According to MACE-MPA-0 (machine-learned potential), ordered Ta₀.₄Nb₀.₆P [Immm] has an enthalpy of formation of -0.56 eV/atom.